First-principles data

Calculations on P on O's site in monoclinic HfO2 [P21/c] (in its lowest form at each charge) with DD-r2SCAN (remark: not checked against measurements) yield a lowest eigenvalue of the elastic dipole tensor in charge state -1, with the Fermi level at the VBM (positive for lattice expansion) of -3.1 eV, an intermediate principal double-force moment of the defect (elastic dipole, positive = expansive), charge -1, Fermi level at the top of the valence band of 12.0 eV and an elastic dipole tensor, max. principal value (q = -1, EF at VBM, > 0 for expansion) of 26.6 eV.
Calculations on an As_i center in Si (elemental silicon) (charge 0, spin 1/2, about Cs symmetry, nucleus: Si with 4 Si at 2.31 to 2.38 Å, 2.83 Å from the atom with the most spin, mean of 2 alike) with PBEsol on HSE06 geometries (remark: the isotropic part lacks core polarization) yield a ²⁹Si isotropic hf coupling (Axx + Ayy + Azz)/3 of -19.5 MHz and a b(²⁹Si) (A∥ = a + 2b) of -1.50 MHz.
Calculations on the gas-phase reaction Si(CH3)3(OC(CH3)(CHC(CH3)(O))) → Si(CH2)(CH3)(OC(CH3)(CHC(CH3)(O))) + CH4 with transition-state theory on r2SCAN-D4//PBE0-D3(BJ) with Lindemann falloff (remark: the same calculation in ωB97M-V missed its lab check on main-group rates) yield a log10(k/s⁻¹) at 300 °C and 100 Pa N2 of -14.1.
Calculations on the etch step *RuO + *F → RuOF(g) (the Ru is an adatom, and takes F from the terrace) on Ru(0001) with 4.0 F per nm² on its terrace (1.01 nm² cell) with r2SCAN+rVV10 (remark: a structure isn't fully relaxed) yield a ΔE_ZPE for the activation barrier of -0.02 eV.
With HSE06 on r2SCAN geometries, we obtain for the 96 O atoms in a-InGaZnO4 obtained at a quenching rate of 3 K ps⁻¹ (defect-free, quenched sample 4) (remark: such values missed their lab check; a learned potential made the glass) an average magnitude of the ¹⁷O quadrupole coupling constant C_Q over all O atoms of 3.72 MHz, a mean absolute value of C_Q (e²qQ/h) for ¹⁷O at the 44 sites bound to 3 metal centres of 5.03 MHz and a mean absolute value of C_Q (e²qQ/h) for ¹⁷O at the 51 sites bound to 4 metal centres of 2.63 MHz.
With r2SCAN+rVV10//rev-vdW-DF2, we obtain for the reaction NHNH* → NHN* + H* on Pt(111) (remark: not checked against measurements) a reaction energy with each species adsorbed separately of -0.23 eV.
With r2SCAN+rVV10, we obtain for the perovskite phase of SrTiO3 ((001) film clamped to the lattice of SrNbO3, space group Ima2) (remark: not checked against measurements) an effective coordination number (ECoN) of Ti of 5.1, a maximum titanium offset with respect to its site in the ideal structure of 0.21 Å and a maximum oxygen offset with respect to its site in the ideal structure of 0.19 Å.
With transition-state theory on optB88-vdW//r2SCAN+rVV10 (no better than guessing on published processes), we obtain for the initial uptake of (cyclopentadienyl)tris(dimethylamido)hafnium after the inhibitor pyrrole (100 Pa; a full layer wherever it stays) on clean Cu(111) vs. amorphous SiO2 with 4.1 OH/nm² (precursor at 10 Pa) (remark: r2SCAN+rVV10 missed its lab check on sticking probabilities; first steps on ideal surfaces, not a film's selectivity; one patch of a glass that a learned potential made; the slab has a lower form; this approach missed its lab check on selectivity; uptake on Cu(111) is rough; uptake on SiO2 is rough) an orders of magnitude by which uptake on Cu(111) is faster than on SiO2 at 150 °C of -0.1, an orders of magnitude by which uptake on Cu(111) is faster than on SiO2 at 250 °C of -0.8 and an orders of magnitude by which uptake on Cu(111) is faster than on SiO2 at 350 °C of -1.6.